F-43m 3C-SiC with Bi impurities filling 6.25% of the C sites (N_Bi = 3.0×10²¹ cm⁻³), periodic array of neutral dopants, at the undoped r2SCAN lattice, no spin-orbit coupling / LAK on r2SCAN geometries (remark: not checked against measurements; the valence band edge is ill-defined) / theoretical mean energy of the second-lowest impurity band in the gap (above the valence band edge): 0.51 eV / theoretical bottom of the second-lowest impurity band in the gap (above the valence band edge): 0.12 eV / theoretical top of the second-lowest impurity band in the gap (above the valence band edge): 0.92 eV / filling of the second-lowest impurity band in the gap: 100 % / share on Bi of the second-lowest impurity band in the gap: 31 % / share on Bi's neighbors of the second-lowest impurity band in the gap: 16 %